Computed values

When an O atom (bonded to 3 In and 1 Ga; 3.83 Å from the defect) at an O vacancy (charge 0; the missing O was bonded to 2 Ga and 1 Zn; nearest metals Ga at 1.4 Å, Ga at 1.6 Å, Zn at 2.2 Å, Ga at 3.3 Å and In at 3.3 Å) in low-density a-InGaZnO₄ (ρ = 5.24 g/cm³) is calculated with LAK on r2SCAN geometries (remark: such values missed their lab check; a learned potential made the glass), the quadrupole coupling C_Q of ¹⁷O is -2.47 MHz.

When the [Al(C₆H₅O₂)(H₂O)₄]2+ cation in aqueous media (octahedral, singlet, ligand bound by 1 phenolic O and 1 phenolic OH, protonated at coordinated phenolic O; ligand, in any protonation state: catecholate) is calculated with B3LYP-D4/C-PCM with 12 explicit outer waters, the mean bond length from Al to the ligand's phenolic O is 1.866 Å, the mean bond length from Al to the ligand's phenolic OH is 1.987 Å, the mean bond length from Al to water is 1.894 Å, the number of hydrogen bonds donated to the outer waters is 9 and the number of hydrogen bonds accepted from the outer waters is 2.

When an F atom (bonded to Ti; accepting an H bond from O; one of 4 alike) of intact adsorbed TiF4 on amorphous SiO2 with 4.1 OH per nm² (coverage 0.69 per nm²) is calculated with HSE06 ΔSCF on r2SCAN+rVV10 geometries (remark: not checked against measurements; one small patch, and a learned potential made the glass; the surface is metastable, as it has a lower form), the core-level F 1s binding-energy shift (relative to F bonded to Ti in gaseous TiF4) is -2.36 eV.

When the elementary step CCHCHCHCCHCH₂CO* + * → CH₂CHCCHCHCHC* + CO* on Rh(111) is calculated with RPBE//rev-vdW-DF2, the activation barrier from the adsorbed reactant is 0.86 eV.

We ran HSE06 at r2SCAN's lattice on Nᵢ in ordered Hf₀.₅Zr₀.₅O₂ [Pc] (polar orthorhombic phase, Hf and Zr in alternate (001) planes, charge +3, C1 symmetry, local vibrational mode: the highest of 2) (remark: its lab check passed, but had no case like this) and found that its harmonic wavenumber is 1081 cm-1.

When the reaction C2H6* → 2 CH3* on Hf/N-terminated HfN(100) is calculated with optB88-vdW//rev-vdW-DF2 (remark: not checked against measurements; the program warned about an electronic state), the reaction energy (each species adsorbed separately) is -0.64 eV.

We ran r2SCAN on an O atom (bonded to 2 In, 1 Ga and 1 Zn; 3.65 Å from the defect) at an O vacancy holding one H (charge -1; as H on metal; the missing O was bonded to 3 In and 1 Ga; nearest metals In at 2.2 Å, In at 2.2 Å, Ga at 2.6 Å, In at 2.9 Å and In at 3.0 Å) in amorphous In-Ga-Zn oxide (In:Ga:Zn = 4:1:1) (remark: not checked against measurements; a learned potential made the glass; metals trap two of the electrons, and in HSE06 such forms are almost never as stable as charge +1; includes a lasting rearrangement of the glass; without the cell's charged background, about 0.2 eV higher per unit of positive charge; with the core hole its sign may differ) and found that its initial-state O 1s binding-energy shift (relative to its element's mean in the defect-free film) is 0.84 eV and its initial-state O 1s binding-energy shift (relative to the same atom without the defect) is -0.06 eV.

When a surface O atom (bonded to H and Al, and to Al of the adsorbate; donating 2 H bonds to O; 0.2 Å above the adsorbate-free surface's top heavy atom) beside the adsorbed product of the step O-SiMe3* + AlMe3 → O-AlMe2* + SiMe4 (earlier: SiMe3(NMe2) binds at O-H and loses NMe2 as HNMe2) on hydroxylated α-Al₂O₃(0001) (15.3 bridging OH/nm²) (adsorbate coverage of 0.73 per nm²) is calculated with HSE06 ΔSCF on r2SCAN+rVV10 geometries (remark: its lab check passed, but had no case like this; the product may have lower forms), the core-level O 1s binding energy (from the vacuum level of the adsorbate-free surface, calibrated to one measured line) is 536.09 eV and the core-level O 1s binding-energy shift (relative to the substrate's own line) is 1.93 eV.

When an ordered monolayer of the phosphonic acid C11H23O3P (R-PO(OH)2 → RPO3H* + H*, R = undec-10-enyl, H* on a surface anion) on bare Cu2O(111) (4.84 molecules per nm², 3 per cell) is calculated with optB88-vdW on rev-vdW-DF2 geometries (remark: not checked against measurements; a non-stoichiometric surface may be more stable; not every molecule is bonded to the surface; protons moved, so the layer isn't quite the equation's product; includes a rearrangement of the surface), the reaction energy per molecule (from the uncoated surface and the gas, negative if favourable) is -3.23 eV.

When a t-ZrO₂ (101) slab in vacuum (P42/nmc, 3 cation layers) (indices for (a, b, c) = (3.6, 3.6, 5.2) Å, 4 H₂O(ads) per 45 Å² on each side) is calculated with one-shot HSE06 on r2SCAN+rVV10 orbitals and geometries (remark: this method missed its lab check; sensitive to the arrangement of H; the k-mesh can miss a band edge), the ionisation energy (from the bulk band edge, mean of both faces) is 6.63 eV.

When a bilayer of MoSSe (S-Mo-Se from the bottom) in AbA BcB stacking (site letters run upward through the stack, cations lowercase and anions uppercase) is calculated with rev-vdW-DF2 with spin-orbit coupling (remark: not checked against measurements), the valence band maximum relative to the vacuum above (at Γ) is -4.753 eV, the share of the valence band maximum on layer 1 from the bottom is 73 %, the share of the valence band maximum on layer 2 from the bottom is 27 %, the conduction band minimum relative to the vacuum above (at K) is -3.858 eV, the share of the conduction band minimum on layer 1 from the bottom is 0.00 % and the share of the conduction band minimum on layer 2 from the bottom is 100 %.

We ran r2SCAN on the V(C)–Ge(C) pair in C [Fd3̄m] (μ_tot(q = -1) = 1 μB, μ_tot(q = -2) = 0 μB) (remark: this method missed its lab check) and found that its transition level above valence band (-1/-2) is 2.38 eV and its transition level below conduction band (-1/-2) is 1.98 eV.

We ran r2SCAN+rVV10 on polar Pca2₁ HfO₂ containing Yb on 12.5% of cation sites together with compensating O-site vacancies on 3.12% of O sites (0 GPa, Hf₂₈Yb₄O₆₂ quasirandom supercell, single configuration) and found that its density is 10.296 g/cm³ and its effective polar phonon frequency is 290 cm-1.

We ran r2SCAN+rVV10 on the etch reaction YF3(s) + 2 H(Me2amd)(g) → YF(Me2amd)2(g) + 2 HF(g) (Me2amd = N,N'-dimethylacetamidinate) of YF₃(s) [Pnma] and found that its overall reaction energy per atom removed is 5.24 eV.

We ran DLPNO-CCSD(T)/CBS//B3LYP-D4 plus ωB97M-V/SMD solvation on the aqueous cleavage of the Ge-Si bond of GeHF2-SiH3 (a cluster model of SiGe) by F⁻ (3 further explicit waters, etchant at 1 mol/L, associative path) (remark: this method missed its lab check) and found that its Gibbs energy of the fourth transition state relative to the separated reactants (2 H transfers, 25 °C) is 154.2 kJ/mol and its Gibbs energy of the product complex relative to the separated reactants (25 °C) is -14.2 kJ/mol.

When Cl at an interstitial site in amorphous In-Ga-Zn oxide (In:Ga:Zn = 1:3:2 at. ratio) (mean across sites, EF at CBM, reservoir ½Cl₂) is calculated with HSE06 (relaxed in HSE06) (remark: a learned potential made the glass; not checked against measurements), the formation energy (charge -1) is -0.95 eV.